First-principles data

Q: What does DFT-r2SCAN give for the recoil ejection of SiF3 from the surface of bare p(2×2) buckled-dimer (100) surface of silicon modified by adding 13.5 fluorine atoms per square nanometer (COM kick to SiF₃ along the outward normal, 1 Si-Si bond to slab, group's Si at depth 1.24 Å from topmost atom, A_cell = 1.18 nm², T = 0 K)?
A: The length of its Si-Si bond to the surface (before the kick) is 2.32 Å, the mean Si-F bond length within the group (before the kick) is 1.58 Å and the pre-recoil total Bader charge of the fragment is -0.32 e.